H-covered Ge(111), neutral Se atom on Ge's site, 1.25 nm² cell; RPBE//r2SCAN+rVV10 (remark: r2SCAN+rVV10 missed its lab check; includes a rearrangement of the surface); segregation energy from the eighth atomic layer to the second atomic layer (negative if favourable) -0.53 eV; E_seg(8→3) (negative = favourable) -0.02 eV
diffusion of the substitutional Ru–V_Al complex along the [1-10]-axis Σ3 (112) symmetric tilt grain boundary of RhAl (CsCl type); DFT (r2SCAN) (remark: not checked against measurements; the defect's lowest form includes an antisite, and might come apart; a path might leave an antisite behind; not relaxed in its magnetic state); migration barrier along [11-1] 2.76 eV
rock salt Al0.67Sc0.33N with P on 2.08% of the anion sites, relaxed lattice parameters and positions (zero stress), one Al32Sc16PN47 SQS, no configurational averaging; HSE06 on r2SCAN+rVV10 geometries (remark: this method missed its lab check); theoretical E_gap (counting any defect levels) 2.36 eV
gaseous FeOBr, name: bromooxoiron; G0W0@ωB97X-D3(BJ)//ωB97X-D3(BJ) (remark: not checked against measurements); binding energy of occupied level 13, counted from the highest, with levels of like energy grouped 27.4 eV; binding energy of occupied level 14, counted from the highest, with levels of like energy grouped 29.4 eV
initially bare Cu(111), then modified (added S: 1.5 per nm²), recoil ejection of CuS from the surface, kick along the outward normal to the group CuS as a whole with ligands that it shared with its neighbours, which has 9 Cu-Cu and 2 S-Cu bonds to the surface and whose Cu lies 1.60 Å below the highest atom, 0.66 nm² cell at 0 K, one trajectory after a recoil of 9.019 eV; r2SCAN molecular dynamics; attractive force drawing CuS back to the surface after 118.97 fs 0.83 eV/Å; attractive force drawing CuS back to the surface after 146.37 fs 0.63 eV/Å; attractive force drawing CuS back to the surface after 176.28 fs 0.23 eV/Å
the gas-phase protolysis Al(CH3)3 + (CH3)2NNH2 → Al(CH3N(CH3)NH)(CH3)2 + CH4; CCSD(T)//ωB97X-D3(BJ); H(products) − H(reactants) at 298 K -114.8 kJ/mol
amorphous SiO2 with 4.1 OH per nm², etch step (*O)SiF3 + HF(g) + NH3(g) → *OH + NH3(g) + SiF4(g) (HF breaking the last Si-O back bond, with NH3 as the proton's relay; once the site has reacted with 2 HF), at a site where one Si atom starts bonded to F at 1.57, F at 1.57, F at 1.57, O at 1.59 Å, 1.45 nm² cell; r2SCAN+rVV10 (remark: this method missed its lab check on barriers; a higher saddle may lie on the way; a lower path may exist; one patch of a glass that a learned potential made; one site of one small amorphous model; the saddle covers only a later part of the step; the saddle covers only part of the step; the saddle may be that of another motion; the surface is metastable, as it has a lower form); reverse activation barrier relative to the adsorbed products 0.19 eV
amorphous In-Ga-Zn-O (In:Ga:Zn = 4:1:1), In atom (with a share of the trapped electrons; neighbours O at 2.06, 2.15 and 2.15 Å; nearest metal In at 2.74 Å; 4.9 Å from the defect) at interstitial H (charge -1; as a hydroxyl; nearest metals Zn at 2.5 Å, In at 2.5 Å, In at 2.7 Å, In at 2.8 Å and In at 3.0 Å); DFT (r2SCAN) (remark: not checked against measurements; a learned potential made the glass; metals trap two of the electrons, and in HSE06 such forms are almost never as stable as charge +1; includes a lasting rearrangement of the glass; without the cell's charged background, about 0.2 eV higher per unit of positive charge; with the core hole its sign may differ); initial-state ΔBE(In 1s) vs. the In mean in the defect-free film 0.45 eV; initial-state In 1s core-level binding energy shift relative to the same atom in the defect-free structure 0.86 eV
carbon substituted on a Si site at the CSL interface between C54-type TiSi2(001) and Ta-terminated WC-type TaN(0001), 1 solute atom/1.38 nm², supercell matching 7:19 surface cells, rotation θ = 4.2°, ε(TaN) = -1.2%, -1.8%, with a < b < c; DFT (PBEsol) (remark: the same calculation in r2SCAN missed its lab check; an idealized interface, with no sites tried inside the TaN; a lower, rearranged form on a fracture surface isn't counted; may depend strongly on the coverage; the conductor would break within itself first); change in ideal work of separation per segregant atom, Rice-Wang thermodynamic model, segregant on the TiSi2 fracture surface (negative if embrittling) 0.33 eV
gaseous [GaF3]2, name: gallium trifluoride dimer; G0W0@ωB97X-D3(BJ)//ωB97X-D3(BJ) (remark: not checked against measurements); binding energy of occupied level 8, counted from the highest, with levels of like energy grouped 18.3 eV; binding energy of occupied level 9, counted from the highest, with levels of like energy grouped 19.6 eV; binding energy of occupied level 10, counted from the highest, with levels of like energy grouped 20.0 eV; binding energy of occupied level 11, counted from the highest, with levels of like energy grouped 29.3 eV; binding energy of occupied level 12, counted from the highest, with levels of like energy grouped 29.7 eV; binding energy of occupied level 13, counted from the highest, with levels of like energy grouped 36.9 eV
pristine wurtzite ZnO(10-10), B atom (in BCl2; bonded to 2 Cl, and to O of the surface) of reacted BCl3 (split into BCl2 (on O and Zn) and Cl (on Zn)), adsorbed at a surface density of 0.75 × 10¹⁴ per cm²; HSE06 ΔSCF on r2SCAN+rVV10 geometries (remark: not checked against measurements; other products may be lower; less sure, as electrons probably drifted into a level that the hole pulls down); boron 1s core-electron binding energy shift (ΔCEBE) from B bonded to 3 Cl in gaseous BCl3 -1.36 eV
pristine Mo(110) slab, band of the C-C stretch of CH3 bonded to C (mixed with the bend of CH bonded to two C and O; rock of CH3 bonded to C; the higher in wavenumber of 2 such; one mode per cell) at the reacting site after the step AlMe2(OiPr) → AlMe(OiPr)* + Me*, slab model with a cell area of 1.1 nm²; DFT (PBEsol) (remark: not checked against measurements; the product may have lower forms); out-of-plane IR intensity per cell 0.0 km/mol
hexagonal Pd2Si (palladium silicide) in P-62m, Al_Si, most favorable crystallographically distinct site; DFT (r2SCAN) (remark: not checked against measurements); defect formation energy of dissolved Al, chemical potentials fixed by bulk Al and bulk Si -0.47 eV
Ge(111), with one H on each top Ge atom, reaction Ge-H* + SiH3(NiPr2) → Ge-SiH3* + HNiPr2 (ligand exchange on a hydrogen-ended surface), 1.25 nm² simulation cell; r2SCAN+rVV10 (remark: not checked against measurements); adsorption energy of the reactant before it reacts (negative values mean binding) -0.42 eV; energy of the separated products relative to the separated reactants -0.15 eV; pre-desorption reaction energy, from separated reactants to adsorbed products -0.28 eV; energy cost of desorbing the gaseous product from the surface 0.13 eV
InGaZnO4, recoiling O atom, layered, Ga/Zn-ordered structure, axes b < a < c, bonded to 2 Ga and 2 Zn, 182-atom cell at 0 K, kicked along [-0.03 -1 -0.16], 44° from pointing at a bonded neighbour, on a line that passes 0.7 Å from the Ga atom 3.9 Å ahead, one trajectory after a recoil of 17.2 eV; r2SCAN molecular dynamics (remark: may be off, as a trajectory didn't conserve energy well); minimum In–In pair separation r_min attained in the simulation box 3.12 angstrom; minimum In–O distance reached in the cell 1.96 angstrom; minimum In–Zn distance reached in the cell 3.20 angstrom; minimum O–O pair separation r_min attained in the simulation box 1.35 angstrom; minimum O–Zn distance reached in the cell 1.51 angstrom; minimum Zn–Zn pair separation r_min attained in the simulation box 2.67 angstrom
monoclinic hafnium oxide, Ba_Hf–V_O complex, charge -3, spin 1/2, on the O site with 3 Hf at a mean 2.08 Å, about C1 symmetry, nucleus: Hf with 6 O at 2.02 to 2.32 Å, 3.25 Å from the atom with the most spin; DD-PBE0 on HSE06 geometries (remark: hardly checked against measurements for such a metal; the orbital term is left out, and may be large; the isotropic part lacks core polarization); A_iso(¹⁷⁷Hf) 13.9 MHz; ¹⁷⁷Hf anisotropic hyperfine parameter b (A∥ = a + 2b) 4.32 MHz
hydroxylated (111)-oriented slab of bixbyite In2O3 with 3.4 bridged OH groups per nm², surface In atom (bonded to 5 O, and to S of the adsorbate; 1.4 Å below the adsorbate-free surface's top heavy atom; one of 2 alike) beside the adsorbed product of the step OH* + H2S → SH* + H2O, adsorbed at a surface density of 0.56 × 10¹⁴ per cm²; PBEsol ΔSCF on r2SCAN+rVV10 geometries (remark: its lab check passed, but had no case like this; the product may have lower forms); indium 3d5/2 core-electron binding energy shift (ΔCEBE) from the same level in the substrate 0.20 eV
a free-standing (001) film of 3 cation layers cut from polar orthorhombic (Pca21) Hf0.5Zr0.5O2, polar axis c, Hf and Zr in alternate planes, 1×2 cell, with 1 × (O²⁻ added on the positive face and O²⁻ taken off on the negative face) per 53 Å² cell; one-shot HSE06 on r2SCAN+rVV10 orbitals and geometries (remark: not checked against measurements; the bare film is only metastable; it may have no barrier to the lower form; only metastable); (E − E_bare)/N for N charge pairs placed on the film's surfaces -2.053 eV; ionisation potential shift relative to the clean slab (measured from the bulk valence band maximum, averaged over the two faces) 0.62 eV
the aqueous cleavage of the Si-N bond of Si(NH2)3-NH2 (a cluster model of silicon nitride) by HF2⁻, no further explicit waters, etchant at 1 mol/L, associative path; PBE0-D3(BJ)/SMD//B3LYP-D4 (remark: this method missed its lab check; with so few waters the barrier may be far off; ωB97M-V's Si-N barriers are far below those from measured etch rates); overall free-energy barrier ΔG‡ (25 °C, largest climb from the reactants or any earlier minimum) 72.7 kJ/mol; log10 of the per-bond transition state theory rate in s⁻¹ at 25 °C in 1 M etchant 0.1
reaction Sc(Me-amd)3* → Sc(CH3NC(CH3)NCH2)(Me-amd)2* + H* on Al/Sc-terminated Al3Sc(111) precovered with 3.4 C2H5 per nm², 2.03 nm² cell, Me-amd: N,N'-dimethylacetamidinate; harmonic transition-state theory on RPBE//rev-vdW-DF2 (remark: may be too fast, as any rise to the separated fragments isn't counted; the reactant is unbound in this method, so this means little); log10 of the forward rate constant in s⁻¹ at 200 °C 1.9; log10 of the forward rate constant in s⁻¹ at 300 °C 3.8; log10 of the forward rate constant in s⁻¹ at 400 °C 5.2
orthorhombic (Pca2_1) Hf0.5Zr0.5O2(001) ferroelectric capacitor with W(110) electrodes at zero bias, 8 cation planes thick, ordered alloy, bcc W strained to fit the film, abrupt single-domain model, polarization counted from cubic fluorite, with Hf in place of all the outermost cations at its top interface; RPBE on r2SCAN+rVV10 geometries (remark: not checked against measurements); up-minus-down polarization difference in n-type SBH, averaged over both electrodes -0.02 eV; energy of the up-polarized state relative to the down-polarized state 0.03 J m⁻²
orthorhombic MgO2Zn in Pmc21, Si_Mg, alloy with an ordered atomic arrangement; DFT (r2SCAN); minimum Si–O interatomic distance in charge state +2 1.66 angstrom; off-centre displacement of the Si atom at charge +2 0.03 angstrom
gas-phase protolysis MoH2Cp2 + H2O2 → MoH(OOH)Cp2 + H2; ωB97X-D3(BJ); internuclear separation of the reacting Mo–H bond in the first reactant 1.67 angstrom; first-reactant Mayer bond order for the Mo–H bond that undergoes reaction 0.84; Hirshfeld charge q_Mo in reactant 1 0.35 e; H–O interatomic distance for the bond undergoing reaction in the second reactant 0.97 angstrom; Mayer bond order of the reacting H-O bond in the second reactant 0.98
tetragonal Ta2Si (ditantalum silicide) in I4/mcm, freestanding 0.39 nm thick membrane with (101) surface orientation, made, [1-1-1] transport at 300 K, 6 atomic layers, two Ta-terminated surfaces with an as-cut outer Ta–Si interlayer distance of 0.34 Å; PBEsol + non-self-consistent spin-orbit coupling on rescaled r2SCAN geometries (remark: not checked against measurements); ballistic electrical conductance per unit width with a rigid -0.2 eV shift of the Fermi level 3.06 G₀/nm; ballistic electrical conductance per unit width with a rigid -0.1 eV shift of the Fermi level 2.71 G₀/nm; ballistic electrical conductance per unit width with a rigid +0.1 eV shift of the Fermi level 2.05 G₀/nm; ballistic electrical conductance per unit width with a rigid +0.2 eV shift of the Fermi level 1.95 G₀/nm
the product complex of the gas-phase silylation TaBr5 + Si2Cl6 → Ta(SiCl3)Br4 + SiBrCl3, singlet; ωB97X-D3(BJ); S − S(separated reactants) at 298 K and 1 bar -162.9 J/(mol K); bond length d_Ta–Cl of the additional bond between the two reacting species 2.82 angstrom; Mayer bond index of the additional Ta–Cl bond joining the two reactants 0.34; sum of Hirshfeld charges on the atoms of the first reactant -0.02 e
2H-aluminum nitride, V_Al–V_N complex, μ_tot(q = +2) = 0 μB, μ_tot(q = +1) = 1 μB; DD-r2SCAN (remark: the spin is unsure; may be a broken-symmetry spin state); (1+/2+) CTL above the VBM 1.76 eV; (1+/2+) CTL below the CBM 4.89 eV
amorphous In-Ga-Zn-O (In:Ga:Zn = 10:1:1), O atom (bonded to 2 In and 1 Zn; to 3 In and 1 Zn without the defect; 1.77 Å from the defect) at interstitial H (charge +1; as a hydroxyl; nearest metals Ga at 2.4 Å, In at 2.6 Å, In at 2.8 Å, In at 2.9 Å and Zn at 3.2 Å); HSE06 on r2SCAN geometries (remark: such values missed their lab check; a learned potential made the glass; includes a lasting rearrangement of the glass); ¹⁷O quadrupole coupling constant (C_Q) 3.65 MHz
parallel bilayer van der Waals heterostructure of MgBr2 on SnSe2 undergoing interlayer sliding from AbC AbC to AbC BcA, stacking written from the bottom layer up, anion sites capitalized, lattice mismatch fully accommodated by strain; optB86b-vdW (remark: not checked against measurements; sensitive to the choice of valence shells); interlayer binding energy for AbC AbC stacking 17.08 meV/Å^2; barrier for layer sliding away from the AbC AbC registry 15.04 meV per unit cell; areal sliding energy barrier out of AbC AbC stacking 1.185 meV/Å^2; interlayer slip barrier from AbC BcA stacking 9.89 meV per unit cell; interlayer shear strength τ_s out of AbC AbC stacking 252 MPa
acid attack by aqueous H3O⁺ on Si(OH)3-OH that hydrolyzes its Si-O bond, associative pathway, 6 additional explicit waters, etchant concentration 1 mol/L; PBE0-D3(BJ)/SMD//B3LYP-D4 (remark: this method missed its lab check; probably too high, as the hydronium must stay beside the bond); reactant-complex free energy at 25 °C, referenced to the free reactants 10.1 kJ/mol; G_rel of the 1st intermediate (adduct, T = 25 °C, referenced to separated reactants) 63.7 kJ/mol; ΔG(separated reactants → adduct Int2) at 25 °C 60.4 kJ/mol; relative Gibbs energy of TS3 (Si-O scission, 25 °C, separated reactants = 0) 64.0 kJ/mol; ΔG of the product complex vs. separated reactants (25 °C) 12.3 kJ/mol
amorphous In-Ga-Zn-O (In:Ga:Zn = 3:1:1), Zn atom (neighbours O at 1.93, 2.02 and 2.06 Å; H at 1.63 Å; nearest metal Zn at 3.20 Å; 1.63 Å from the defect) at an O vacancy holding one H (charge -1; as H on metal; the missing O was bonded to 2 In and 2 Zn; nearest metals Zn at 1.7 Å, In at 1.9 Å, Zn at 2.2 Å, In at 2.4 Å and Zn at 3.3 Å); DFT (r2SCAN) (remark: not checked against measurements; a learned potential made the glass; it may ionize in a larger cell; metals trap two of the electrons, and in HSE06 such forms are almost never as stable as charge +1; without the cell's charged background, about 0.2 eV higher per unit of positive charge; with the core hole its sign may differ); initial-state ΔBE(Zn 1s) vs. the Zn mean in the defect-free film 0.43 eV; initial-state Zn 1s core-level binding energy shift relative to the same atom in the defect-free structure -0.39 eV
sublimation In2(NHtBu)2(NMe2)4(s) → In2(NHtBu)2(NMe2)4(g), hypothetical molecular crystal, P21/c, primitive cell containing 2 f.u., structure prototype: the Al analog; r2SCAN+rVV10//rev-vdW-DF2 (remark: the same calculation in rev-vdW-DF2 missed its lab check on differences between like compounds; the real compound may be bridged, and far less volatile); static-lattice sublimation energy 148.8 kJ/mol; heat of sublimation at 298 K (approximated as static energy − 2RT) 143.9 kJ/mol
amorphous oxide of In and Zn in the atomic ratio 1:2, O atom (neighbours Zn at 1.94 Å (which has 4 O), In at 2.10 Å (5 O), Zn at 2.15 Å (4 O), Zn at 2.18 Å (5 O), Zn at 2.26 Å (5 O)), sample 5, generated by quenching, no defect introduced, smeared by 1 eV, energy axis anchored to the peak position measured for ZnO; r2SCAN with half a core hole (remark: not checked against measurements; a learned potential made the glass); absolute height of the 1st of 3 peaks in the oxygen K-edge absorption spectrum 1.12 Mb; σ_peak (O K-edge, 2nd of 3 peaks) 1.03 Mb; maximum cross-section of the 3rd of 3 peaks in the O K-edge absorption spectrum 0.72 Mb